monoclinic Pb2SnSTeSe [C2] was studied in r²SCAN (remark: doubtful: the cell and its end members may not have kept one structure), where its ΔH$_{mix}$ relative to Pb$_2$SnSSe$_2$ (Imm2) and Pb$_2$SnSTe$_2$ (Imm2) equals 13.20 meV atom⁻¹.